compound	symmetry	functional	shear modulus [GPa]	Young's modulus [GPa]	Poisson ratio	density [g/cm³]	hydrostatic bulk modulus [GPa]	universal anisotropy index
Zn4B2S6O25	P-3	DFT (r2SCAN)	38.2	96.2	0.26	3.49	66.2	0.37
CdTl2GeS4	I-42m	r²SCAN+rVV10	14.3	37.9	0.32	6.14	35.0	1.4
ordered Sr0.5Ca0.5Ni2Ge	P-6m2	DFT (r2SCAN)	38.1	98.9	0.30	5.78	76.2	2.6
Ga5RhSc	P4/mmm	DFT (r2SCAN)	48.7	126	0.30	7.01	103	0.44